Task: estimate the rev-vdW-DF2 result for surface-bound Al(CH3)ClI on aluminum-terminated θ-CuAl2(001).
Answer: zero-point energy change on adsorption 0.01 eV, work function change on adsorption (one adsorbate per 1.46 nm²) 0.24 eV and highest harmonic wavenumber of the adsorbate 3016 cm-1

Q: What does rev-vdW-DF2 give for Hacac adsorbed on Ir(111) (Hacac: acetylacetone (enol))?
A: The zero-point energy change on adsorption is 0.02 eV, the net Bader charge on the adsorbate is -0.27 e, the work function change on adsorption (one adsorbate per 1.03 nm²) is -1.32 eV and the highest harmonic wavenumber of the adsorbate is 3374 cm-1.